Computed values

With AM05, we obtain for Al3AgNa2O6 (space group C2/c, No. 15) (remark: doubtful: it includes the strain energy of another functional's geometry) an energy relative to the C2/m order with 67% unlike pairs of -7.463 meV/atom.